Simulation summary

Within DFT (PBE), trigonal CaAs2O6 [P-31m, trigonal] is found to have a computed VBM–CBM gap of 3.4 eV.
rhombohedral La2CuFeO6 [R-3, rhombohedral] was studied in r2SCAN meta-GGA, where its atomic volume equals 12 A^3/atom.
Within r2SCAN meta-GGA, cubic La3Al [Pm-3m, cubic] is found to have an atomic volume of 31 A^3/atom.
monoclinic Ac3SnS3 [C2, monoclinic] was studied in HSE06 hybrid DFT, where its computed VBM–CBM gap equals 0.6 eV.
rhombohedral Mn2FeRuO6 [R3, rhombohedral] was studied in r²SCAN+U, where its heat of formation equals -1.7 eV atom⁻¹.
tetragonal Na2HgO2 [I4/mmm, tetragonal] was studied in evGW0 from PBE, where its lowest direct quasiparticle bandgap at the evGW₀ level equals 3.69 eV.
hexagonal BaUN2 [P63/mmc, hexagonal] was studied in DFT (PBE), where its calculated density equals 9.37 g cm⁻³, its cohesive energy Ec equals 5.72 eV atom⁻¹ and its density of states at the Fermi level equals 1.32 per eV per atom.
TiFeCo4Ge2 [R-3m] was studied in r2SCAN meta-GGA, where its magnetic moment equals 1.0 μB per atom.
Co2O(PO4) [C2/c] was studied in r²SCAN+rVV10, where its E(lowest non-FM order) − E(FM) equals -139 meV per magnetic atom.
InVMoO7 [R3] was studied in r2SCAN meta-GGA, where its heat of formation equals -2.2 eV atom⁻¹.
Within optB86b-vdW, tetragonal PbPdF4 [I4/mcm, tetragonal] is found to have a magnetic moment of 0.0 μB per atom.
Within r²SCAN+U, monoclinic MgV4O5 [C2/m, monoclinic] is found to have a maximum atomic magnetic moment μ_max of 2.20 Bohr magnetons, a magnetisation μ0M of 0.00 T and an E(lowest non-FM order) − E(FM) of -290 meV per magnetic atom.
monoclinic K2Os3O8 [C2/m, monoclinic] was studied in r²SCAN+rVV10, where its atomic volume equals 14 A^3/atom.
Within r²SCAN+U, RbPdCrF6 [P4/nmm] is found to have a calculated density of 4.30 g cm⁻³.
tetragonal Mn3RuN [P-4m2, tetragonal] was studied in DFT (PBE), where its magnetic moment equals 0.0 μB per atom.
rhombohedral Fe3CrO6 [R32, rhombohedral] (transition: Néel) was studied in r²SCAN+U fit to orders, Monte Carlo, where its T_N (fit to magnetic configurations) equals 594 K.